First-principles data

According to RPBE//rev-vdW-DF2, the reaction SiH3F* → SiH2F* + H* on Mo/Si-terminated tetragonal MoSi2(110) (remark: not checked against measurements) has a ΔrE for separately adsorbed species of -0.04 eV. At the r2SCAN+rVV10//rev-vdW-DF2 level, the reaction Al(CH3CH(CH2)CH3)Cl* → AlCl* + CH3CH(CH2)CH3* on Al-terminated θ-CuAl2(001) (remark: this method puts whole depositions too far uphill) shows a ΔrE for separately adsorbed species of 0.47 eV. According to r2SCAN+rVV10//rev-vdW-DF2, CH2CH* + O* -> CH2C* + OH* on Pt (111) (remark: not checked against measurements) has a ΔrE for separately adsorbed species of -0.27 eV. At the rev-vdW-DF2//r2SCAN+rVV10 level, the reaction O-GaMe2* + O3 → O-GaMe(OOOMe)* (oxidant's insertion; following O-H* + GaMe3 → O-GaMe2* + CH4; the grafted Ga is bonded to one O and one OH of the surface) on OH-terminated β-Ga2O3(010) with 5.8 terminal OH/nm² plus 5.8 bridging OH/nm² (A = 1.37 nm² per surface cell) (remark: not checked against measurements) shows an E_rxn (product vs. separated reactants) of -3.19 eV.